compound  case  theory  remark  stable charge state q at E$_F$ = E$_V$ (GaN) [e]  stable charge q at the GaN conduction-band edge Fermi level position [e]
missing oxygen atom with 2 added hydrogen atoms near the GaN(1$\bar{1}$00)/SiO$_2$ interface  at a depth of 0.7 Å in amorphous SiO$_2$ from interface 1  hybrid DFT (HSE06)  one site in one model; shallow levels aren't counted; includes a wider rearrangement of the stack  2  0.00